Calculated properties

Formula & Symmetry & Case & Theory & Surface formation energy of the most favourable termination of the easiest face at the N-rich extreme [J m-2] & N-rich-limit work function ϕ of the energetically favoured termination of the easiest-to-form face [eV] \\
\hline
Hf2CN & #166 & rich: N & PBEsol & 1.82 & 2.91 \\